Simulation summary

compound  symmetry  case  theory  remark  result
amorphous InGaZnO4 (a-InGaZnO4)  -  O atom (bonded to 3 In and 1 Ga; 3.35 Å from the defect) at interstitial H (charge -1; as a hydroxyl; nearest metals Ga at 2.5 Å, In at 2.7 Å, In at 2.9 Å, In at 2.9 Å and Zn at 3.0 Å)  r²SCAN  not checked against measurements; a learned potential made the glass; it may ionize in a larger cell; metals trap two of the electrons, and in HSE06 such forms are almost never as stable as charge +1; includes a lasting rearrangement of the glass; without the cell's charged background, about 0.2 eV higher per unit of positive charge; with the core hole its sign may differ  initial-state contribution to the O 1s binding energy shift from the average over O atoms in the defect-free film 0.25 eV; initial-state chemical shift of the O 1s XPS binding energy from the same atom's defect-free value 0.28 eV
Al0.67Sc0.33N, layered hexagonal, buckling suppressed by constraint, B dopant on 8.33% of cation sites  -  film constrained in plane to the (0001) net of the wurtzite phase, equibiaxial strain 0%, alloy modeled by one Al28Sc16B4N48 SQS  r2SCAN+rVV10  -  mean net Bader charge of Al 2.51 e; mean net Bader charge of Sc 1.87 e; mean net Bader charge of B 2.25 e; mean net Bader charge of N -2.27 e
cobalt (0001) surface with adsorbed NH  -  lateral cell area: 0.85 nm²  rev-vdW-DF2  -  Φ(θ = 9.4 nm⁻²) 2.79 eV; mean Bader partial charge summed over each adsorbate, at 9.4 adsorbates per square nanometer -0.66 e; Φ(θ = 11.8 nm⁻²) 2.58 eV; mean Bader partial charge summed over each adsorbate, at 11.8 adsorbates per square nanometer -0.64 e; Φ(θ = 14.1 nm⁻²) 2.31 eV; mean Bader partial charge summed over each adsorbate, at 14.1 adsorbates per square nanometer -0.61 e
alpha-aluminium oxide  R-3c  germanium replacing aluminum, charge 0, spin 1/2, about C3 symmetry, nucleus: Al with 6 O at 1.84 to 1.99 Å, 3.46 Å from the atom with the most spin, mean of 3 alike  r2SCAN on HSE06 geometries  this charge is never the stable one  aluminum-27 nuclear quadrupole coupling eQV_zz/h -3.07 MHz; Voronoi spin population of the atom 0.002 electrons
clean Mo(110)  -  Cl atom (in BCl2; bonded to B, and to 2 Mo of the surface) of the adsorbed product of the step BCl3 → BCl2* + Cl*, surface coverage 0.89 nm⁻²  r2SCAN ΔSCF on r2SCAN+rVV10 geometries  not checked against measurements; the product may have lower forms  Cl 2p3/2 core-level shift (CLS) from Cl bound to B in gas-phase BCl3 after conversion to the vacuum scale by adding the adsorbate-free surface's work function -2.34 eV; initial-state term of ΔEB(Cl 2p3/2) relative to Cl attached to B in BCl3 gas, after adding the work function Φ of the adsorbate-free surface 1.05 eV; final-state relaxation contribution to the Cl 2p3/2 chemical shift from chlorine bonded to boron in the free BCl3 molecule, vacuum-referenced by adding the adsorbate-free surface's work function -3.39 eV
clean (100) surface of TiN  -  N atom (bonded to 2 C and Hf, and to Ti of the surface; N-C 1.46 to 1.47 Å, N-Hf 2.20 Å, N-surface Ti 2.29 Å; one of 2 alike) of intact adsorbed Hf(NMe2)4, surface coverage 0.86 nm⁻²  r2SCAN ΔSCF on r2SCAN+rVV10 geometries  its lab check passed, but had no case like this  initial-state contribution to the N 1s core-level shift relative to the substrate peak 0.70 eV
wurtzite GaN doped with 12.5% B on the cation sites  -  relaxed lattice parameters and positions (zero stress), one Ga42B6N48 SQS, no configurational averaging  r²SCAN  not checked against measurements; functionals disagree widely  kt^2 0.0 %
amorphous indium gallium zinc oxide with an atomic ratio of In:Ga:Zn = 1:1:4  -  O atom (bonded to 4 Zn; 3.63 Å from the defect) at an O vacancy holding two H (charge 0; as two H on metals; the missing O was bonded to 4 Zn; nearest metals Zn at 1.9 Å, Zn at 2.0 Å, Zn at 2.1 Å, Zn at 2.1 Å and Zn at 3.7 Å)  r²SCAN  such values missed their lab check; a learned potential made the glass; includes a lasting rearrangement of the glass  C_Q(¹⁷O) 0.61 MHz; EFG asymmetry parameter η 0.75
AsH3 neutral loss (InH3(AsH3)⁻ → InH3⁻, gas phase)  -  -  ωB97M-V//ωB97X-D3(BJ)  not checked against measurements  ΔE of dissociation at 0 K 0.05 eV
Si3N4 on polar GaN surfaces  -  Si atom (bonded to 4 N at 1.65 to 1.84 Å; 5.1 Å into the amorphous Si3N4 from the interface at the Ga face (0001) of GaN) in a stack  r2SCAN ΔSCF on HSE06 geometries  atoms' shifts narrowly missed their lab check; one small model of the interface; the frozen core made Si's shifts 12% too large in test molecules  core-level shift (CLS) of Si 2p from its mean binding energy at interior sites of the amorphous Si3N4 0.28 eV
Si(111), with one Cl on each top Si atom  -  etch step (*Si)3SiCl + Cl(g) → (*Si)2SiCl2 + *Si• (Cl• breaking the Si-Si back bond), 1.15 nm² cell  HSE06-D3(BJ)//r2SCAN+rVV10  not checked against measurements; without the halogen atom's spin-orbit coupling  binding energy of the reactant on the surface before reaction (negative if bound) -0.18 eV; reaction energy referenced to the separated reactants -0.34 eV
isolated neutral Br–Hf diatomic system  -  spin treatment: unrestricted, state: lowest found  scalar-relativistic r2SCAN  -  expectation value of the S² operator with the atoms 0.8 Å apart 0.75; expectation value of the S² operator with the atoms 0.9 Å apart 0.75; expectation value of the S² operator with the atoms 1 Å apart 0.78; expectation value of the S² operator with the atoms 1.1 Å apart 0.84; expectation value of the S² operator with the atoms 1.2 Å apart 3.77; expectation value of the S² operator with the atoms 1.3 Å apart 3.76
amorphous indium gallium zinc oxide with an atomic ratio of In:Ga:Zn = 1:1:2  -  Ga atom (neighbours O at 1.81, 1.83 and 1.89 Å; nearest metal Zn at 2.72 Å; 2.3 Å from the defect) with the most spin in its sphere at an O vacancy (charge +1; the missing O was bonded to 1 In, 1 Ga and 2 Zn; nearest metals Zn at 2.2 Å, Ga at 2.3 Å, In at 2.5 Å, Zn at 2.7 Å and Zn at 2.9 Å)  LAK on r2SCAN geometries  not checked against measurements; a learned potential made the glass; the isotropic part lacks core polarization; this form is never the stable one in HSE06  isotropic component of the ⁶⁹Ga hyperfine coupling tensor 1655 MHz; principal hyperfine parameter Aii(⁶⁹Ga), smallest by absolute value 1586 MHz; ⁶⁹Ga hyperfine coupling Ayy (intermediate-magnitude principal value) 1587 MHz; largest-magnitude ⁶⁹Ga A-tensor principal component 1793 MHz
interstitial H atom near the interface of a SiO2 layer on Si(111)  -  within amorphous SiO2, 1.2 Å off interface 2, attached to 1 O in charge state q = +1, to 1 Si in charge state q = -1  HSE06  one site in one model; this method missed its lab check  (+1/-1) charge transition level above the Si VBM 0.73 eV; separation of the Si conduction-band bottom from the +1/-1 charge-state transition level, E_CBM − ε 0.39 eV; trap energy ET − EV for the +1/-1 transition, with respect to the a-SiO2 valence band 4.37 eV; E_CBM(a-SiO2) − ε(+1/-1) 3.11 eV
Al(CH3)2 + CuCl → Al(CH3)2Cl + Cu reaction with all species adsorbed on Al-terminated θ-CuAl2(001)  -  -  r2SCAN+rVV10//rev-vdW-DF2  this method puts whole depositions too far uphill; the surface itself rearranges  surface reaction energy ΔE, each adsorbate in its own cell -0.39 eV
an isolated pair of neutral Se and Ba atoms  -  lowest electronic state found, relative to the separate atoms  scalar-relativistic LDA  not checked against measurements  interaction energy at a separation of 1.3 Å 70.85 eV; interaction energy at a separation of 1.4 Å 47.70 eV; interaction energy at a separation of 1.5 Å 31.41 eV; interaction energy at a separation of 1.6 Å 20.27 eV; interaction energy at a separation of 1.8 Å 7.052 eV; interaction energy at a separation of 2 Å 0.270 eV
amorphous ternary oxide containing indium and zinc in a mole ratio of 1 to 5  -  Zn atom (neighbours O at 1.93, 1.98, 2.01 and 2.11 Å; H at 1.67 Å; nearest metal In at 2.95 Å; 1.67 Å from the defect) at interstitial H (charge 0; as H on metal; nearest metals Zn at 1.7 Å, Zn at 1.7 Å, Zn at 2.4 Å, Zn at 2.5 Å and Zn at 2.9 Å)  r²SCAN  a learned potential made the glass; the structure isn't a minimum in HSE06; the isotropic part lacks core polarization; this form is never the stable one in HSE06  ⁶⁷Zn isotropic hyperfine parameter A_iso -45.6 MHz; ⁶⁷Zn hyperfine principal value (smallest in magnitude) -25.9 MHz; ⁶⁷Zn HFC tensor principal value of intermediate magnitude -49.7 MHz; zinc-67 principal hyperfine parameter A of largest magnitude -61.4 MHz
fcc Cu Σ5 (001) twist grain boundary containing Al  -  1 solute atom per 0.64 nm²  RPBE  only its sign in r2SCAN was checked against measurements  ΔW_sep per solute atom (Rice-Wang), solute at the most stable site of either fracture surface, negative for embrittlement 0.13 eV
Se adsorbed on free-standing single-layer 2H-MoTe2  -  -  r2SCAN+rVV10  not checked against measurements  binding energy of the free neutral atom to the sheet (positive if bound) 1.77 eV
H/Ni(100) with 12.5 H atoms nm⁻² adsorbed on the originally clean surface  -  A = 0.96 nm² per surface cell  r2SCAN+rVV10  -  mean net atomic charge (Bader) of added H with 4 Ni neighbors -0.26 e; d_H-Ni (avg.), added H bound to 4 Ni 1.814 Å
amorphous In-Ga-Zn oxide (In:Ga:Zn = 2:1:2)  -  Zn atom (neighbours O at 1.97, 2.01 and 2.03 Å; H at 1.61 Å; nearest metal Ga at 3.05 Å; 1.61 Å from the defect) at an O vacancy holding two H (charge +2; as one H on metal and a hydroxyl; the missing O was bonded to 2 In, 1 Ga and 1 Zn; nearest metals Zn at 1.9 Å, In at 2.2 Å, Ga at 2.4 Å, In at 2.6 Å and Zn at 3.2 Å)  LAK on r2SCAN geometries  such values missed their lab check; a learned potential made the glass  QCC C_Q for Zn-67 -19.7 MHz; EFG asymmetry parameter η 0.87
excess hydrogen atom in a-Ti60Ni40  -  in one cell, at the highest saddle of the easiest endless path, with nearby atoms Ni 1.62, Ti 1.91, Ti 1.95, Ti 2.05 Å away, without zero-point energy  RPBE on rescaled r2SCAN geometries  the same calculation in r2SCAN missed its lab check on diffusion barriers; for H in metallic glasses such barriers are mostly above the measured ones; a learned potential made the glass  per-atom activation energy of the permeation coefficient with H2 gas as the reference state -0.06 eV; diffusion activation energy ED 0.55 eV
gaseous Se(NMe2)2  -  name: bis(dimethylamido)selenium  binary-encounter-Bethe (BEB) theory on Hartree-Fock orbitals with an ωB97M-V threshold  not checked against measurements  k_ion (Maxwellian electrons, kBT = 2 eV) 8.3e-16 m³/s; k_ion (Maxwellian electrons, kBT = 3 eV) 5.2e-15 m³/s; k_ion (Maxwellian electrons, kBT = 5 eV) 2.9e-14 m³/s; k_ion (Maxwellian electrons, kBT = 10 eV) 1.4e-13 m³/s
H_i defect in amorphous In-Ga oxide, cation ratio In:Ga = 3:1  -  S3 (180-atom structural model)  r²SCAN  a learned potential made the glass; not checked against measurements  mean ΔE over all O sites (reference: most stable form found), charge +1 0.86 eV; energy scatter (1σ) over all O sites, charge +1 0.40 eV
methylated amorphous SiO2 as a model for SiOCH, with 2.8 Si–CH3 nm⁻² and 1.4 OH nm⁻²  -  reaction O-[C3H9Si]* + SiH2(NEt2)2 → O-SiH2(NEt2)* + [C3H9Si]NEt2 (SiH2(NEt2)2 = bis(diethylamino)silane) at a full inhibitor layer of (dimethylamino)trimethylsilane (bound by SiMe3(NMe2) + H* → SiC3H9* + C2H7N; 0.7 per nm²), in-plane cell area 1.45 nm², pressure of the gas 10 Pa  transition-state theory on rev-vdW-DF2//r2SCAN+rVV10  not checked against measurements; an unconfirmed saddle; one patch of a glass that a learned potential made; the slab may have a lower form; with estimated vibrations  common logarithm of the net per-site reaction rate in s⁻¹ at 150 °C, competition from other reactions ignored -18.4; common logarithm of the net per-site reaction rate in s⁻¹ at 250 °C, competition from other reactions ignored -15.5; common logarithm of the net per-site reaction rate in s⁻¹ at 350 °C, competition from other reactions ignored -13.6
gaseous ZnEt  -  name: ethylzinc  ωB97M-V//ωB97X-D3(BJ)  -  Zn 4s contribution to the orbital from which the electron is removed in vertical ionisation 48 %; C 2p contribution to the orbital from which the electron is removed in vertical ionisation 30 %; C 2s contribution to the orbital from which the electron is removed in vertical ionisation 5 %; fraction of the vertically ionized orbital outside the occupied free-atom shells 13 %; rms radius of the orbital vacated by ionization without geometry relaxation 2.0 Å
InP:O (F-43m, N_O = 6.1×10²⁰ cm⁻³, 3.12% of P sites)  -  periodic impurity array (q = 0), undoped r2SCAN+rVV10 latt. params., w/o SOC  TASK on r2SCAN geometries  not checked against measurements  calculated EC − EV of the undoped host 1.835 eV
the reaction CCO* → CO* + C* on Ir(211)  -  -  r2SCAN+rVV10//rev-vdW-DF2  the same calculation in rev-vdW-DF2 missed its lab check  barrier height from the adsorbed reactant to the transition state 0.32 eV
aluminium nitride  P63mc  cleavage along a (10-10) plane decorated with He interstitials, wurtzite, 1.62 He atoms/nm² (1 per 4 primitive surface cells), charge-neutral supercell, cleavage across an interlayer spacing of 1.79 Å, both faces terminated by Al and N, He in the bulk before cleavage  r²SCAN  on a k-mesh that may miss the band edges  calculated bandgap with any defect states taken into account 4.95 eV
excess hydrogen atom in a-TaN  -  most stable position in a single cell, tantalum neighbors at 1.88, 2.06 and 2.22 Å  r²SCAN  a learned potential made the glass  H Bader charge -0.56 e; approximate partial volume of H 0.8 Å^3; maximum atomic displacement in the host (occurring for Ta) 0.04 Å
gas-phase reaction Mn(Me-amd)2 → Mn(Me-amd) + Me-amd  -  Me-amd: N,N'-dimethylacetamidinato  ωB97M-V//PBE0-D3(BJ)  not checked against measurements  bond dissociation enthalpy at 298 K 386.0 kJ mol⁻¹; reaction Gibbs energy, ΔrG, at T = 298 K and p = 1 bar 331 kJ mol⁻¹; reaction Gibbs energy, ΔrG, at T = 500 K and p = 1 bar 291 kJ mol⁻¹; reaction Gibbs energy, ΔrG, at T = 700 K and p = 1 bar 251 kJ mol⁻¹
rutile titanium(IV) oxide  P42/mnm  aluminum in an interstitial position  DD-RSH-CAM  this charge state isn't settled  dNN(Al–O) at q = +3 1.76 Å; dNN(Al–O) at q = +2 1.76 Å